DFT results

With a mean-field microkinetic model on RPBE//rev-vdW-DF2 (worse than guessing on published processes), we obtain for the Rh(η4-C4H6)Cp/purge/H$_{2}$/purge sequence for thermal ALD of Rh on Rh(111) (doses: 10 Pa for 2 s then 100 Pa for 10 s, with 5 s purges) (remark: this model missed its lab check; the precursor already loosens a ligand as it lands; the model has no sink for the precursor's carbon, so any that stays limits growth; self-limited growth, with solid C favoured) a net Rh growth per cycle (300 °C) of 0.16 atoms/nm² and a net Rh growth per cycle (400 °C) of 0.53 atoms/nm².
Calculations on thermal ALD of RhSi on Si-terminated MnP-type RhSi(011) (axes b < a < c) from Rh(C2H4)2Cp, then SiHCl3, then H2 (doses: 10 Pa for 2 s then 100 Pa for 10 s then 100 Pa for 10 s, with 5 s purges) with a mean-field microkinetic model on r²SCAN+rVV10//rev-vdW-DF2 (worse than guessing on published processes) (remark: this model missed its lab check; the model has no sink for the precursor's carbon, so any that stays limits growth; some by-products' volatility is assumed; no growth of RhSi; that may be false, as this functional puts deposition too far uphill) yield a net Rh growth per cycle (200 °C) of 0.00 atoms/nm², a net Si growth per cycle (200 °C) of 0.00 atoms/nm², a net Rh growth per cycle (300 °C) of 0.083 atoms/nm² and a net Si growth per cycle (300 °C) of 0.092 atoms/nm².